GGA-PBE gives CaLaAuSi3 [Amm2] (-2.25% biaxial strain in the (001) plane, other dimensions held) (remark: doubtful) a density of states within about 0.4 eV of the Fermi level of 0.415 states/eV per atom.

MACE-MPA-0 (machine-learned potential) predicts that YAlN2 [R-3m] has a bulk modulus of 186 GPa.

r²SCAN predicts that SrPbZr2O6 [Pmm2] (on the lattice of BaPbZr2O6) has a calculated band gap of 3.63 eV.

GGA-PBE predicts that ordered Cd0.5Zn0.5Te [R3m] has a calculated smallest direct gap of 0.816 eV.

PET-MAD-S 1.6+D3(BJ) (machine-learned potential) gives Janus SnSSe (remark: without LO-TO splitting) a top optical phonon of 323 cm-1.

GGA-PBEsol predicts that Cu4CdZnSn2S8 [P-42m] (-1% biaxial strain in the (001) plane) has a lattice constant a of 5.397 Å, a lattice constant c of 10.96 Å, a density of 4.815 g/cm³, a mean distance to the nearest neighbour of 2.312 Å, a shortest distance from Sn to its first shell of neighbours of 2.440 Å and a longest distance from Sn to its first shell of neighbours of 2.443 Å.

PBEsol+D3(BJ) predicts that a free-standing 2D crystal of Bi5SbTe9 (+1% biaxial strain in its plane) has a hole mass (harmonic mean over directions) of 1.394 m_e.

PW91 predicts that Ge3Si5 [Amm2] (remark: doubtful: it includes the strain energy of another functional's geometry) has an energy of formation of 0.03 eV/atom.

GGA-PBE predicts that C11b Cr2Al has a lattice constant a of 2.954 Å, a lattice constant c of 8.646 Å, a density of 5.765 g/cm³, a mean distance to the nearest neighbour of 2.460 Å, a shortest distance from Cr to its first shell of neighbours of 2.376 Å and a longest distance from Cr to its first shell of neighbours of 2.376 Å. In experiments on it, a = 3.005, c = 8.648 Å (C11b) and the density is 5.633 g/cm³ (X-ray).

PBE+D3(BJ) predicts that Ru3Ni2Ge2Si3 [Cmmm] has a volume of 12.4 Å³/atom.

GGA-PBE gives MnPdAs [P-62m] a volume of 16.1 Å³/atom.

r²SCAN predicts that Cs2LiMoF6 [Fm-3m] has a net moment of 0.30 μB/atom.

GGA-PBE gives LiMnP2 [P21/c] a net moment of 0.00 μB/atom.

PBE+D3(BJ) gives BiSbTe3 [C2/m] (C2/m order with 67% unlike pairs) a density of 7.314 g/cm³, a mean distance to the nearest neighbour of 3.043 Å, a lattice constant a of 20.16 Å, a lattice constant b of 4.320 Å, a lattice constant c of 7.496 Å and a β of the conventional cell of 97.03 °.

GGA-PBEsol gives ZrHfO4 [I-4m2] (+3% biaxial strain in the (001) plane, other dimensions held) (remark: without LO-TO splitting) a top optical phonon of 549 cm-1.

GGA-PBEsol predicts that Pt7Au [Fm-3m] has a lowest optical phonon at the zone centre (negative if imaginary) of 82.78 cm⁻¹.

SevenNet-0 (machine-learned potential) gives InLi7O4 [C2/m] a shear modulus (Hill average) of 9.65 GPa, a Young's modulus (Hill average) of 26.83 GPa, a Poisson's ratio (Hill average) of 0.390, a longitudinal speed of sound in a polycrystal of 4.686 km/s, a transverse speed of sound in a polycrystal of 1.993 km/s and an elastic Debye temperature of 285.6 K.

vdW-DF-cx predicts that In4Al2P3Sb2As [Cm] has a volume of 27.5 Å³/atom.

rev-vdW-DF2 predicts that CsRbPdIBr5 [Imm2] has a lowest optical phonon at the zone centre (negative if imaginary) of 28.02 cm⁻¹.

r²SCAN gives GaSc3O6 [R3] (+1% biaxial strain in the (0001) plane) a volume of 11.4 Å³/atom.

rev-vdW-DF2 gives Ti2Mo2CN3 [P3m1] (-1.5% uniaxial strain along [0001]) (remark: doubtful) a density of states within about 0.2 eV of the Fermi level of 0.647 states/eV per atom, a spin polarisation near the Fermi level of -9.49 % and a largest spin moment on one atom of 0.354 μB.

PBE0 gives ordered AlAs0.5Sb0.5 [R3m] (+1% biaxial strain in the (11-20) plane) a calculated band gap of 1.59 eV.

LDA predicts that Rb3PBr6 [Fm-3m] (at 1 GPa) has a calculated band gap of 2.43 eV.

r2SCAN+D3(BJ) predicts that HfS2 [P63mc] has a density of 5.985 g/cm³, a mean distance to the nearest neighbour of 2.534 Å, a lattice constant a of 3.622 Å and a mean distance from the Hf site to its 6 nearest neighbours of 2.534 Å. Experiment gives HfS2 (hexagonal, P-3m1) a density of 6.03 g/cm³ (theoretical density).